Simulation summary

The initial uptake of tricarbonyl(trimethylenemethane)ruthenium after the inhibitor acetylacetone (enol) (100 Pa; a layer with a one-molecule gap in each cell wherever it stays) on wurtzite CoO(0001) with 5.7 bridging OH per nm² (a model of cobalt's native oxide) versus amorphous SiO2 with 4.1 OH per nm² (precursor at 10 Pa) was studied in transition-state theory on optB88-vdW//r2SCAN+rVV10 (no better than guessing on published processes) (remark: r2SCAN+rVV10 missed its lab check on sticking probabilities; first steps on ideal surfaces, not a film's selectivity; one patch of a glass that a learned potential made; the reference surface relaxed to a lower form; the slab has a lower form; this approach missed its lab check on selectivity; this method nearly closes the oxide's gap; uptake on oxidised Co may be too high), where its orders of magnitude in uptake-rate ratio, oxidized Co over SiO2, at 150 °C equals -2.3.